At the r2SCAN+rVV10 level, the ligand transfer O* + SOF2 → O-SOF* + F*, which hands F to a top Zn atom (originally bonded to 3 O) on clean (10-10) facet of wurtzite-structure ZnO (periodic surface cell, 1.34 nm² in area) shows a r(F–Zn) for the newly formed bond, product of 1.91 Å and a r(S–O) for the newly formed bond, product of 1.55 Å.